Calculated properties

formula & system & method & normal kinetic energy of the In atom at 139.29 fs [eV] & normal kinetic energy of the In atom at 168.51 fs [eV] & normal kinetic energy of the In atom at 197.73 fs [eV] & normal kinetic energy of the In atom at 235.29 fs [eV] \\
\hline
clean InP(110) surface & recoil ejection of In from the surface, In atom 0.64 Å below the topmost atom, with 3 In-P bonds to the surface, 6.812 eV recoil along the outward surface normal, 1.47 nm² cell, 0 K, single trajectory & r2SCAN molecular dynamics & 2.19 & 1.67 & 1.28 & 0.97 \\